Calculated properties

According to HSE06+D3(BJ), GeSeTe in P3m1 (remark: doubtful: it includes the strain energy of another functional's geometry) has a formation energy from the elements of 0.0 eV atom⁻¹. According to PBEsol, a neutral Ru vacancy in RuRhTe4 in P21/c (24-atom cell) has a density of electronic states g(E) within roughly 0.4 eV on either side of the Fermi level of 0.398 states/eV per atom. According to PBEsol, a CrRh₂(001) slab in I4₁/amd (t_film = 5.6 Å) has an average nearest-neighbor distance ⟨dNN⟩ of 2.590 Å, a separation of the film's two opposite outermost atomic planes of 3.780 Å and a smallest interatomic separation of 2.571 Å. According to r2SCAN, substitutional Se on the O site (SeO) (4-fold site) in orthorhombic LaTiO₃ (substitution level 1/24) has an a of 5.582 Å, a b of 8.201 Å, a unit-cell parameter c of 5.579 Å, a mean dopant-site bond length (CN = 2) of 2.378 Å and an atomic volume change ΔΩ/Ω0 of 3.961 %. At the GAM level, a V₈Co(110) slab in I4/mmm (t_film = 12.3 Å) (remark: doubtful: it includes the strain energy of another functional's geometry) shows a surface formation energy of 3.3 J/m2. At the PBEsol level, a neutral Ga-on-Sc antisite defect (GaSc) in LaScNi₂Ga₂ in P3̄m1 (supercell of 24 atoms) shows a density of electronic states g(E) within roughly 0.4 eV on either side of the Fermi level of 0.755 states/eV per atom. According to PET-OMAD-S (machine-learned potential), Sr₆Se₂Te₃S in Cm has a bulk modulus K of 39 GPa. At the HSE06 level, a Sc₆IrAs₂(101̄0) slab in P6̄2m (t_film = 12.6 Å) (remark: doubtful: it includes the strain energy of another functional's geometry) shows a surface formation energy of 0.9 J/m2.